DFT results

Ta impurity in Hf (P63/mmc, No. 194) was studied in PBEsol on r2SCAN geometries (remark: the same calculation in r2SCAN missed its lab check on differences between solutes), where its equilibrium Ea for diffusion via vacancies, from the ground-state site equals 3.27 eV. Within PBEsol on r2SCAN geometries, Fe impurity in Ta (Im-3m, No. 229) (remark: the same calculation in r2SCAN missed its lab check on differences between solutes) is found to have an equilibrium Ea for diffusion via vacancies, from the ground-state site of 4.55 eV.